DFT results

rev-vdW-DF2 run on AlH on the Al-terminated (001) surface of θ-phase CuAl2 finished: shortest bond from adsorbate Al to surface Cu = 2.62 Å, shortest bond from adsorbate Al to surface Al = 2.69 Å, shortest bond from adsorbate H to surface Al = 1.75 Å, Al-H bond length within the adsorbate = 1.78 Å
r²SCAN+rVV10 run on Al(OEt)3 adsorbed on bare Cu(111), intact molecule, surface coverage 0.67 nm^-2 finished: shortest bond from adsorbate Al to surface Cu = 2.46 Å, shortest bond from adsorbate O to surface Cu = 2.08 Å, largest change in Al-O bond length on adsorption = 0.086 Å, largest change in C-O bond length on adsorption = 0.019 Å, largest change in C-H bond length on adsorption = 0.014 Å